DFT results

With DFT (r2SCAN), we obtain for Na2TaNbSe4 [P-6m2] an average Bader charge of Na of 0.84 e, an average Bader charge of Ta of 1.45 e, an average Bader charge of Nb of 1.37 e and an average Bader charge of Se of -1.13 e.

With DFT (r2SCAN), we obtain for CuNi4Sc [F-43m] a V/N of 12.3 Å3/atom.

Experiment gives TiCs2I2Br4 (phase not stated) a band gap of 1.38 eV. Calculations on TiCs2I2Br4 [I4/mmm] with hybrid DFT (HSE06) yield a calculated E_gap of 2.11 eV.

Calculations on SmO2H2Cl [Pnma] with DFT (r2SCAN) yield a K/μ of 1.85, a v_l of 4.30 km/s, a shear sound velocity of 2.41 km/s, an average acoustic velocity of 2.68 km/s, a Debye temperature of 345 K and a minimum lattice contribution to the thermal conductivity of 0.95 W m-1 K-1.